[r2SCAN+SOC] Pd5Cu2Sb (C2/m), neutral Cu vacancy, 32-atom cell: density of states within about 0.4 eV of the Fermi level = 0.396 states/eV per atom
[PBEsol] RhPt₃ (P4/mmm), at a (001) biaxial strain of +2.4%: density of states within about 0.4 eV of the Fermi level = 1.603 states/eV per atom
[revTPSS] Ba2Rh5Ge4 (Fmmm), neutral Rh vacancy (site 1 of 3), 33-atom cell: density of states within about 0.4 eV of the Fermi level = 0.438 states/eV per atom
[r2SCAN] CaLa3Fe4O12 (Pm), neutral O vacancy (site 5 of 8), 40-atom cell: density of states within about 0.4 eV of the Fermi level = 0.206 states/eV per atom, spin polarisation near the Fermi level = -35.59 %, net spin moment of the cell = 36.91 μB, largest spin moment on one atom = 3.984 μB
[r2SCAN+D3(BJ)] Hf₄TaSe₁₀ (P3̄m1), bismuth-for-hafnium substitution (BiHf) (site 1 of 2), x_Bi = 25%: density of states within about 0.4 eV of the Fermi level = 0.280 states/eV per atom
[r2SCAN] Ca₃IrNi₆B₂ (C2/m), carbon-for-boron substitution (CB), substituted fraction x = 1/6: density of states within about 0.4 eV of the Fermi level = 0.483 states/eV per atom
[HISS] Nb₂Co₃Cu (R3̄m), neutral cobalt antisite on the niobium site (CoNb), supercell of 24 atoms (remark: doubtful: the cells may be in different spin or electronic states, so their differences needn't come from the stated change): density of states within about 0.4 eV of the Fermi level = 0.389 states/eV per atom, net spin moment of the cell = 28.81 μB
[BEEF-vdW] TiW₄CN₄ (Amm2), neutral nitrogen vacancy defect (VN) (site 4 of 4), supercell of 50 atoms: density of states within about 0.4 eV of the Fermi level = 0.398 states/eV per atom